We ran PBEsol on Ga3Al3SbP2As3 (#8) and found that its density is 4.244 g/cm^3, its mean nearest-neighbor separation is 2.417 angstrom, its unit-cell parameter a is 6.940 angstrom, its b-axis length is 12.03 angstrom, its c-axis length is 6.939 angstrom and its angle β between the conventional lattice vectors a and c is 109.4 degrees.
We ran r2SCAN on In6GaP3Sb4 (Cm) and found that its density is 5.319 g/cm^3, its mean nearest-neighbor separation is 2.618 angstrom, its unit-cell parameter a is 19.12 angstrom, its b-axis length is 4.393 angstrom, its c-axis length is 10.71 angstrom and its angle β between the conventional lattice vectors a and c is 111.7 degrees.
We ran PBEsol on Np2SO (#123) and found that its density is 12.83 g/cm^3, its mean nearest-neighbor separation is 2.563 angstrom, its mean bond length at the S site for 6-fold coordination is 2.566 angstrom and its mean bond length at the O site for 6-fold coordination is 2.566 angstrom.
When PbSn5Se2S4 (#5) is calculated with PBEsol, the density is 6.051 g/cm^3, the mean nearest-neighbor separation is 2.881 angstrom, the unit-cell parameter a is 7.153 angstrom, the b-axis length is 12.37 angstrom, the c-axis length is 7.153 angstrom and the angle β between the conventional lattice vectors a and c is 109.6 degrees.
We ran HSE06 on SrMgZnSb2O8 (#143) and found that its density is 4.040 g/cm^3, its mean nearest-neighbor separation is 1.924 angstrom, its unit-cell parameter a is 5.674 angstrom, its c-axis length is 8.091 angstrom, its mean bond length at the Mg site for 4-fold coordination is 1.942 angstrom and its mean bond length at the Zn site for 4-fold coordination is 1.958 angstrom.
We ran r2SCAN on Sc2NiPtPd2ZnCd (#24) and found that its density is 9.575 g/cm^3, its mean nearest-neighbor separation is 2.736 angstrom, its unit-cell parameter a is 5.895 angstrom, its b-axis length is 5.895 angstrom, its c-axis length is 14.66 angstrom and its mean bond length at the Pt site for 12-fold coordination is 2.844 angstrom.
When InAl2N3 (#8) is calculated with PBEsol, the density is 4.844 g/cm^3, the mean nearest-neighbor separation is 1.928 angstrom, the unit-cell parameter a is 12.00 angstrom, the b-axis length is 3.235 angstrom, the c-axis length is 7.716 angstrom and the angle β between the conventional lattice vectors a and c is 105.2 degrees.
When Zr6Sc2Si (Immm) is calculated with r2SCAN, the density is 5.601 g/cm^3, the mean nearest-neighbor separation is 3.043 angstrom, the unit-cell parameter a is 4.239 angstrom, the b-axis length is 9.595 angstrom, the c-axis length is 9.699 angstrom and the mean bond length at the Sc site for 12-fold coordination is 3.183 angstrom.
We ran PBEsol on Rb4TiVF10 (C2/m) and found that its density is 3.584 g/cm^3, its mean nearest-neighbor separation is 2.145 angstrom, its unit-cell parameter a is 7.471 angstrom, its b-axis length is 11.63 angstrom, its c-axis length is 7.469 angstrom and its angle β between the conventional lattice vectors a and c is 115.8 degrees.
We ran PBEsol on MnFeSnF6 (#5) and found that its density is 4.344 g/cm^3, its mean nearest-neighbor separation is 2.107 angstrom, its mean bond length at the Mn site for 6-fold coordination is 2.109 angstrom and its mean bond length at the Fe site for 6-fold coordination is 2.063 angstrom.
When Mg5BeS3Te3 (Cm) is calculated with r2SCAN, the density is 3.273 g/cm^3, the mean nearest-neighbor separation is 2.434 angstrom, the unit-cell parameter a is 15.78 angstrom, the b-axis length is 4.220 angstrom, the c-axis length is 9.589 angstrom and the angle β between the conventional lattice vectors a and c is 104.4 degrees.
When Ti2TaMoPt4Al8 (#42) is calculated with r2SCAN, the density is 9.153 g/cm^3, the mean nearest-neighbor separation is 2.687 angstrom, the unit-cell parameter a is 7.808 angstrom, the b-axis length is 7.874 angstrom, the c-axis length is 16.16 angstrom and the mean bond length at the Mo site for 12-fold coordination is 2.754 angstrom.
When ZrTi5N (#8) is calculated with r2SCAN, the density is 5.006 g/cm^3, the mean nearest-neighbor separation is 2.104 angstrom, the unit-cell parameter a is 5.339 angstrom, the b-axis length is 8.875 angstrom, the c-axis length is 4.825 angstrom and the angle β between the conventional lattice vectors a and c is 90.99 degrees.
We ran r2SCAN on Cs2AgCuCl6 (#139) and found that its density is 3.953 g/cm^3, its mean nearest-neighbor separation is 2.551 angstrom, its unit-cell parameter a is 7.100 angstrom, its c-axis length is 10.83 angstrom and its avg. NN distance (Cl) is 2.291 angstrom.
When K2MnI6 (#225) is calculated with r2SCAN, the density is 4.194 g/cm^3, the mean nearest-neighbor separation is 2.997 angstrom, the unit-cell parameter a is 11.23 angstrom and the avg. NN distance (I) is 2.719 angstrom.
When Ba4Ir3RhSb4F4 (#121) is calculated with r2SCAN, the density is 8.210 g/cm^3, the mean nearest-neighbor separation is 2.629 angstrom, the unit-cell parameter a is 6.133 angstrom, the c-axis length is 19.27 angstrom, the mean bond length at the Rh site for 4-fold coordination is 2.614 angstrom and the mean bond length at the Ir site for 4-fold coordination is 2.617 angstrom.